Simulation summary

According to DFT-r2SCAN, K2Cu(CO3)2 (space group C2/m) has an energy of formation of -1.60 eV per atom. According to r2SCAN+rVV10, LiAlTe2 (space group P-4m2) has an energy of formation of -0.81 eV per atom. According to r2SCAN+rVV10, orthorhombic AlBa₂ScSe₃Te₂ (space group Cmc2₁) has an energy of formation of -1.75 eV per atom. At the DFT-PBE level, Ca2Au3Al (space group P63/mmc) shows an energy of formation of -0.67 eV per atom. According to vdW-DF-cx, monoclinic O₅PbSb₂Tl₂ (space group Cm) (NM calculation) has an energy of formation of -1.05 eV per atom. According to DFT-r2SCAN, orthorhombic Na₂O₃Ti (space group Cmcm) has an energy of formation of -2.62 eV per atom. Experiment gives Na2O3Ti (phase not stated) a formation enthalpy of -1576.1 kJ/mol (298 K). According to DFT-HSE06, trigonal BaCdO₈S₂ (space group P-3c1) has an energy of formation of -1.89 eV per atom. According to DFT-r2SCAN, tetragonal BaCaCuMnO₅ (space group P4/nmm) has an energy of formation of -2.28 eV per atom. According to DFT-PBE, CeNi4B (space group P6/mmm) has an energy of formation of -0.45 eV per atom. At the DFT-r2SCAN level, trigonal F₂Lu₂O₄Th (space group P-3m1) shows an energy of formation of -4.12 eV per atom. According to HSE06+D3, SnClF (space group Pnma) has an energy of formation of -1.74 eV per atom. According to r2SCAN+U+rVV10, triclinic CoF₄N₂O₂ (space group P-1) has an energy of formation of -1.10 eV per atom. At the DFT-r2SCAN level, tetragonal Te₂Y (space group P4/nmm) shows an energy of formation of -1.34 eV per atom. At the DFT-PBE level, TbVO4 (space group I41/amd) shows an energy of formation of -3.05 eV per atom. At the r2SCAN+rVV10 level, trigonal Bi₂C₄₂O₃ (space group P3) shows an energy of formation of -0.09 eV per atom. According to r2SCAN+D4, trigonal Ge₂Sb₂Te₅ has an energy of formation of -0.08 eV per atom. In experiments on Ge2Sb2Te5 (P-3m1), the formation enthalpy is -96.16 kJ/mol (layered tetradymite-like, 298 K, silver-saturated, extrapolated from 455-505 K, EMF of galvanic cells). According to HSE06+D3, α-Cl₂Hg₃S₂ has an energy of formation of -0.54 eV per atom. At the DFT-r2SCAN level, monoclinic F₄KMo (space group C2/m) shows an energy of formation of -2.76 eV per atom. According to r2SCAN+rVV10, CsCrBr2Cl (space group C2221) has an energy of formation of -1.61 eV per atom. At the DFT-PBEsol level, NaLiMnO2 (space group Amm2) shows an energy of formation of -1.45 eV per atom. According to DFT-r2SCAN, cubic GeSnTa₆ (space group Pm-3) (NM calculation) has an energy of formation of -0.12 eV per atom. According to DFT-HSE06, cubic double perovskite BiF₆NaRb₂ has an energy of formation of -2.69 eV per atom. At the r2SCAN+rVV10 level, trigonal PtS₂Tl₂ (space group P31m) shows an energy of formation of -0.40 eV per atom. At the r2SCAN+rVV10 level, KNbW2Se6 (space group P-62m) shows an energy of formation of -0.89 eV per atom.